Ca₂CeO₄ [Pbam], (010) slab | r²SCAN | surface energy: 0.9 J/m²
scheelite SmVO₄, (112) slab | r²SCAN | surface energy: 1.0 J/m²
SrNiSn₂ [Cmcm], (130) slab, NM calculation | PBE | surface energy: 0.7 J/m²
CsOs₂P₂ [I4/mmm], (001) slab | PBE | surface energy: 0.3 J/m²
Pd₂P [P6̄2m], (202̄1) slab | r²SCAN | surface energy: 0.8 J/m²
ZnSiCl [P3̄m1], (0001) slab | r2SCAN+rVV10 | surface energy: 0.1 J/m²
IrTlGe [P4/nmm], (001) slab | r2SCAN+rVV10 | surface energy: 0.2 J/m²
PdPt₄Si [I4/mcm], (001) slab | r²SCAN | surface energy: 1.4 J/m²
CdW2S7 [C2], (100) surface | r2SCAN+rVV10 (remark: perhaps lowered by a distortion) | surface energy: 0.3 J/m²
Ag₃Sb [Pmmn], (010) slab | r²SCAN | surface energy: 0.6 J/m²
Au3InBi [P21/c], (100) surface | r2SCAN+rVV10 | surface energy: 0.4 J/m²
CsLaRh₄Ge₄ [P4/nmm], (001) slab | r²SCAN | surface energy: 0.3 J/m²
BaPt₂Al₂ [P4/nmm], (001) slab | r²SCAN | surface energy: 0.8 J/m²
Pt3Al [Fm-3m], (311) surface, another cut | r²SCAN (remark: perhaps lowered by a distortion) | surface energy: 1.3 J/m²
CuZnS2 [P3m1], (0001) surface, another cut | r²SCAN | surface energy: 0.2 J/m²
SrPt₂Ge₂ [I4/mmm], (103) slab | PBE | surface energy: 0.6 J/m²
Ce₂MoN₃ [Immm], (001) slab | r2SCAN+rVV10 | surface energy: 1.8 J/m²
K3Nb3O6(BO3)2 [P31m], (10-10) surface | r2SCAN+rVV10 | surface energy: 1.2 J/m²
RaUO₄ [R3̄m], (011̄2) slab | r2SCAN+rVV10 | surface energy: 0.6 J/m²
RaCuSi [P213], (110) surface | r²SCAN | surface energy: 0.7 J/m²
La2Co [Pnnm], (001) surface, no spin | PBE | surface energy: 0.8 J/m²
Pt2AuCd [R-3m], (10-11) surface | PBE | surface energy: 0.8 J/m²
CeN₂H₂ [P3̄m1], (0001) slab | r2SCAN+rVV10 | surface energy: 0.2 J/m²
BaPtSn₃ [I4mm], (103) slab | r²SCAN | surface energy: 0.7 J/m²